First-principles data

Q: What does BEEF-vdW on rescaled rev-vdW-DF2 geometries give for Ir in place of one Mo atom 2.1 Å below the Mo(110) surface (remark: the same calculation in rev-vdW-DF2 missed its lab check on pure metals)?
A: The Ir-for-Mo substitution energy vs. solid iridium and molybdenum is 0.38 eV and the energy of the impurity at this site relative to the same kind of site 4.4 Å deep (negative means more stable here) is 0.05 eV.

Task: estimate the BEEF-vdW on rescaled rev-vdW-DF2 geometries result for C in place of one Ru atom 2.3 Å below the stepped Ru(10-15) surface (C relaxes off the site) (remark: the same calculation in rev-vdW-DF2 missed its lab check on pure metals).
Answer: substitutional defect formation energy (μ_C from gaseous CH4 minus 2 H2, μ_Ru from bulk solid Ru) 3.05 eV and energy of the impurity at this site relative to the same kind of site 3.9 Å deep (negative means more stable here) -1.24 eV

Q: What does r2SCAN+rVV10 on rescaled rev-vdW-DF2 geometries give for one sulfur atom replacing a host atom 5.2 Å beneath the (100) face of ferromagnetic nickel (remark: the same calculation in rev-vdW-DF2 missed its lab check on pure metals)?
A: The substitutional defect formation energy E_f (μ_S from gas-phase H2S minus H2, μ_Ni from the ferromagnetic elemental solid) is 0.52 eV.

Q: What does BEEF-vdW on rescaled rev-vdW-DF2 geometries give for Cl in place of one Si atom 4.5 Å below the Si-terminated hexagonal MoSi2(10-11) surface (remark: the same calculation in rev-vdW-DF2 missed its lab check on pure metals)?
A: The substitutional formation energy E_f (μ_Cl from gaseous HCl minus 1/2 H2, μ_Si from bulk solid Si) is 4.54 eV.

Q: What does rev-vdW-DF2 give for Cu in place of one Rh atom 1.8 Å below the Rh(100) surface (remark: this method missed its lab check on pure metals)?
A: The Cu-for-Rh substitution energy vs. solid copper and rhodium is 0.36 eV and the energy of the impurity at this site relative to the same kind of site 3.7 Å deep (negative means more stable here) is -0.05 eV.

Task: estimate the BEEF-vdW on rescaled rev-vdW-DF2 geometries result for B in place of one N atom in the top plane of the TiN(100) surface (remark: the same calculation in rev-vdW-DF2 missed its lab check on pure metals).
Answer: substitution energy (B taken from gaseous BH3 minus 3/2 H2, N returned to gaseous NH3 minus 3/2 H2) 0.71 eV and energy of the impurity at this site relative to the same kind of site 4.3 Å deep (negative means more stable here) 0.12 eV

Task: estimate the BEEF-vdW on rescaled rev-vdW-DF2 geometries result for a single silicon atom substituted into the tungsten lattice 4.6 Å beneath the (100) face (remark: the same calculation in rev-vdW-DF2 missed its lab check on pure metals).
Answer: Si-for-W substitution energy vs. solid silicon and tungsten 0.90 eV

Q: What does RPBE on rescaled rev-vdW-DF2 geometries give for Pt in place of one Al atom in the top plane of the Al/Co-terminated CoAl(110) surface (remark: the same calculation in rev-vdW-DF2 missed its lab check on pure metals)?
A: The Pt-for-Al substitution energy vs. solid platinum and aluminum is 0.93 eV.

Q: What does RPBE on r2SCAN geometries give for Ag on Ta's site in amorphous Ta2N (mean over sites) (remark: not checked against measurements; a learned potential made the glass)?
A: The substitution energy with bulk Ag and bulk Ta as reference states is 2.41 eV.

Q: What does r2SCAN+rVV10 on rescaled rev-vdW-DF2 geometries give for Mo in place of one Si atom 5.4 Å below the Si-terminated C49-TiSi2(021) surface (axes a < c < b) (remark: the same calculation in rev-vdW-DF2 missed its lab check on pure metals; the real surface would probably be partly covered by its own adatoms)?
A: The Mo-for-Si substitution energy vs. solid molybdenum and silicon is 1.49 eV.

Q: What does RPBE on rescaled rev-vdW-DF2 geometries give for one In atom filling a single Ti vacancy 1.3 Å beneath the Al-terminated (110) facet of Al3Ti (In shifts off the site during geometry optimization) (remark: the same calculation in rev-vdW-DF2 missed its lab check on pure metals; not fully relaxed)?
A: The ΔE for host + InH3(g) → host with In in place of one Ti + 3/2 H2(g) + Ti(s) is 0.00 eV and the energy of the impurity at this site relative to the same kind of site 4.0 Å deep (negative means more stable here) is -0.47 eV.

Task: estimate the rev-vdW-DF2 result for a single Sn_Si defect 1.9 Å beneath the Si-terminated TaSi2(10-12) surface (remark: this method missed its lab check on pure metals).
Answer: Sn-for-Si substitution energy vs. α-Sn(s) and Si(s) 1.74 eV and energy of the impurity at this site relative to the same kind of site 4.2 Å deep (negative means more stable here) 0.09 eV

Task: estimate the rev-vdW-DF2 result for the Mo_Rh substitutional defect 0.5 Å beneath the Si-terminated MnP-type RhSi(011) surface (shortest axis b, longest axis c) (remark: this method missed its lab check on pure metals).
Answer: Mo-for-Rh substitution energy vs. solid molybdenum and rhodium 2.21 eV and energy of the impurity at this site relative to the same kind of site 3.3 Å deep (negative means more stable here) 0.28 eV

Task: estimate the r2SCAN+rVV10 on rescaled rev-vdW-DF2 geometries result for the F_Si defect 0.3 Å beneath the Ni/Si-terminated (111) surface of NiSi (cell edges b₀ < a₀ < c₀, F sits off the site in the optimized structure) (remark: the same calculation in rev-vdW-DF2 missed its lab check on pure metals; metastable, as the impurity lies lower away from the site).
Answer: substitutional formation energy E_f (μ_F from gaseous HF minus 1/2 H2, μ_Si from bulk solid Si) 0.85 eV and energy of the impurity at this site relative to the same kind of site 4.9 Å deep (negative means more stable here) -1.81 eV

Task: estimate the RPBE on rescaled rev-vdW-DF2 geometries result for one Br atom filling a single Ru vacancy 4.3 Å beneath the Al-terminated (100) facet of RuAl (remark: the same calculation in rev-vdW-DF2 missed its lab check on pure metals).
Answer: substitutional formation energy E_f (μ_Br from gaseous HBr minus 1/2 H2, μ_Ru from bulk solid Ru) 4.11 eV

Task: estimate the RPBE on rescaled rev-vdW-DF2 geometries result for Al substituting for one Si atom in the outermost atomic layer of Si-terminated PtSi(011) (shortest axis b, longest axis c) (remark: the same calculation in rev-vdW-DF2 missed its lab check on pure metals).
Answer: Al-for-Si substitution energy vs. solid aluminum and silicon -0.40 eV and energy of the impurity at this site relative to the same kind of site 5.1 Å deep (negative means more stable here) 0.40 eV

Q: What does RPBE on rescaled rev-vdW-DF2 geometries give for I in place of one Mo atom 1.5 Å below the Si-terminated Mo3Si(110) surface (I relaxes off the site) (remark: the same calculation in rev-vdW-DF2 missed its lab check on pure metals; metastable, as the impurity lies lower away from the site)?
A: The substitutional formation energy E_f (μ_I from gaseous HI minus 1/2 H2, μ_Mo from bulk solid Mo) is 2.24 eV and the energy of the impurity at this site relative to the same kind of site 4.1 Å deep (negative means more stable here) is -3.41 eV.

Task: estimate the BEEF-vdW on rescaled rev-vdW-DF2 geometries result for a single cobalt atom substituted into the iridium lattice 4.4 Å beneath the (111) face (remark: the same calculation in rev-vdW-DF2 missed its lab check on pure metals).
Answer: substitutional formation energy referenced to ferromagnetic solid Co and to solid Ir 0.20 eV

Q: What does rev-vdW-DF2 give for Cl in place of one Si atom in the top plane of the Ru/Si-terminated CsCl-type RuSi(110) surface (Cl relaxes off the site) (remark: this method missed its lab check on pure metals)?
A: The substitutional formation energy E_f (μ_Cl from gaseous HCl minus 1/2 H2, μ_Si from bulk solid Si) is 0.65 eV and the energy of the impurity at this site relative to the same kind of site 4.2 Å deep (negative means more stable here) is -4.00 eV.

Q: What does r2SCAN+rVV10 on rescaled rev-vdW-DF2 geometries give for Cu in place of one Al atom 4.9 Å below the Al/Sc-terminated Al3Sc(111) surface (remark: the same calculation in rev-vdW-DF2 missed its lab check on pure metals)?
A: The Cu-for-Al substitution energy vs. solid copper and aluminum is 0.38 eV.

Task: estimate the DFT-r2SCAN result for substitutional Sn on the W site in amorphous WN (averaged over the different sites) (remark: not checked against measurements; a learned potential made the glass).
Answer: substitution energy with bulk Sn and bulk W as reference states 2.45 eV

Task: estimate the rev-vdW-DF2 result for Mg in place of one Al atom 2.3 Å below the Al-terminated θ-CuAl2(001) surface (remark: this method missed its lab check on pure metals).
Answer: Mg-for-Al substitution energy vs. solid magnesium and aluminum 0.17 eV and energy of the impurity at this site relative to the same kind of site 4.7 Å deep (negative means more stable here) 0.14 eV

Q: What does BEEF-vdW on rescaled rev-vdW-DF2 geometries give for the S_Ir defect 2.3 Å beneath the Al/Ir-terminated (110) surface of IrAl (S shifts off the site during geometry optimization) (remark: the same calculation in rev-vdW-DF2 missed its lab check on pure metals; metastable, as the impurity lies over 1 eV lower away from the site)?
A: The E_f(S_Ir) referenced to H2S(g) − H2(g) and solid Ir is 2.92 eV and the energy of the impurity at this site relative to the same kind of site 4.4 Å deep (negative means more stable here) is -0.97 eV.

Task: estimate the r2SCAN+rVV10 on rescaled rev-vdW-DF2 geometries result for Sn in place of one Ni atom 4.4 Å below the Ni-terminated δ-Ni2Si(100) surface (axes b < a < c) (remark: the same calculation in rev-vdW-DF2 missed its lab check on pure metals; the clean slab may be magnetic).
Answer: substitution energy (Sn taken from solid α-Sn, Ni returned to ferromagnetic solid Ni) 3.29 eV